Calculated properties

3C-SiC (F-43m), vanadium (V, which isn't a vacancy) on Si's site
functional: hybrid DFT (HSE06)
remark: a lower state may be missing; a further charge may be stable; this method missed its lab check
most positive stable charge: 1 e
q_min (lowest stable charge state): -1 e

2H-tungsten disulphide, cobalt at an interstitial site (Co_i)
functional: r²SCAN+rVV10 with HSE06 band edges
remark: a lower state may be missing
most positive stable charge: 1 e
q_min (lowest stable charge state): -1 e

ordered GeSe0.75S0.25 (P-1), arsenic dopant on a sulfur site (AsS), atomically ordered alloy
functional: hybrid DFT (HSE06)
remark: not checked against measurements
most positive stable charge: 0.00 e
q_min (lowest stable charge state): -1 e

beta-silicon nitride, lithium at an interstitial site (Li_i)
functional: hybrid DFT (HSE06)
remark: a lower state may be missing; a further charge may be stable; this method missed its lab check
most positive stable charge: 1 e
q_min (lowest stable charge state): 0.00 e